DFT results

With r2SCAN+rVV10, we obtain for monoclinic AgAlCl5 (silver aluminum chloride) (C2/c) a phonon free energy at 50 K of 33 meV per atom, a phonon free energy at 100 K of 28 meV per atom, a phonon free energy at 200 K of 5 meV per atom, a phonon free energy at 298 K of -28 meV per atom, a phonon free energy at 600 K of -170 meV per atom and a phonon free energy at 1000 K of -418 meV per atom. With r²SCAN, we obtain for rhombohedral Ba7In(BO3)6 (R-3) a phonon free energy at 50 K of 78 meV per atom, a phonon free energy at 100 K of 76 meV per atom, a phonon free energy at 200 K of 63 meV per atom, a phonon free energy at 298 K of 42 meV per atom, a phonon free energy at 600 K of -54 meV per atom and a phonon free energy at 1000 K of -233 meV per atom.